Calculated properties

GGA-PBE gives Ba3NBi (space group P63/mmc) an average volume per atom of 36 A^3/atom. r²SCAN predicts that monoclinic CuNiCo2 (space group P2/m) has a computed electronic band gap of 0.0 eV. LDA predicts that a sheet of GeSb2Se4 (two layers, parallel, Se over a deeper Se) (remark: doubtful) has a work function Φ of 4.8 eV. HSE gives Si3Sn (space group P3m1) a computed electronic band gap of 0.5 eV. GGA-PBE predicts that monoclinic Co2IrPdSi4 (space group Pm) (2:2 superlattice) has an average volume per atom of 13 A^3/atom. GGA-PBE predicts that hexagonal Co3N (space group P6_322) (remark: doubtful: it includes the strain energy of another functional's geometry) has an E_f of 0.0 eV atom⁻¹. GGA-PBEsol gives monoclinic ZnMgPI (space group Pm) (1:1 superlattice) an E_f of -0.5 eV atom⁻¹. GGA-PBE predicts that HfSiO4 (space group Cmmm) (remark: doubtful: it includes the strain energy of another functional's geometry) has an E_f of -2.9 eV atom⁻¹. As measured, HfSiO4 (hafnon (zircon structure), I41/amd) has a formation enthalpy of -2050.6 kJ/mol, or -3.5422 eV/atom (298 K, drop solution calorimetry). GGA-PBE gives trigonal Nb2Zr2TaHfN6 (space group P3m1) (1:1 superlattice) a computed electronic band gap of 0.0 eV. PBE+D3 gives a 2D sheet of BiSbTe3 (remark: doubtful: it includes the strain energy of another functional's geometry) an E_f of -0.1 eV atom⁻¹. PET-OMat-S (machine-learned potential) predicts that tetragonal SnAg4Li2Ge (space group P4/nmm) (2:2 superlattice) has an average volume per atom of 18 A^3/atom. LDA (VWN) predicts that orthorhombic NiCuPt2Co2 (space group Pmn2_1) (2:2 superlattice) has a near-E_F spin polarization of -55.21 % and a highest spin moment of any atom of 1.803 Bohr magnetons.